First-principles data

According to HSE06@PBE, a sheet of SnGeSb4Te8 (P2/m) (1 layer) has an ionization potential (IP) of 4.86 eV.
According to DFT-HSE06, a (100) slab of orthorhombic ordered Sn$_{0.5}$Ge$_{0.5}$O$_{2}$ (Cmmm) (6.5 Å film) has an ionization potential (IP) of 9.40 eV.